First-principles data

RhPtPd4, slab model of the (001) surface, about 13 Å thick (on the ordered crystal's own axes), with Cu for the outermost Pd
functional: DFT (r2SCAN)
density of states within about 0.2 eV of the Fermi level: 1.099 states/eV per atom
spin polarisation near the Fermi level: -52.88 %
largest spin moment on one atom: 1.453 μB